Calculated properties

Cd2Al (Cmmm) | PET-OMAD-S (machine-learned potential) | bulk modulus K: 61 GPa
trigonal Ti2CO (P-3m1) | PBEsol | bulk modulus K: 235 GPa
trigonal CsScS2 (P-3m1) | PET-OMat-S+D3(BJ) (machine-learned potential) | bulk modulus K: 49 GPa
tetragonal K4InI5 (I4/m) | PET-MAD-S 1.6+D3(BJ) (machine-learned potential) | bulk modulus K: 14 GPa
TaNb2HfN4 (Pmm2) | PET-OMAD-S (machine-learned potential) | bulk modulus K: 288 GPa
hexagonal MoB4 (P63/mmc) | r2SCAN | bulk modulus K: 289 GPa
NaLiSe (F-43m) | PET-OMAD-S+D3(BJ) (machine-learned potential) | bulk modulus K: 35 GPa
orthorhombic HfAg (Pmma) | PBEsol | bulk modulus K: 126 GPa